DFT results

compound & symmetry & theory & volume [Å³/atom] \\
\hline
tetragonal strontium manganese arsenide (Sr$_4$MnAs$_4$) & P4$_2$/nmc & r2SCAN+rVV10 & 28.9 \\